First-principles data

* hexagonal CdS, +2.25% shear strain between [0001] and [1-100]: GGA-PBEsol avg. NN distance rNN 2.520 angstrom, shortest S nearest-neighbour distance 2.520 angstrom, longest S bond length in the first coordination shell 2.527 angstrom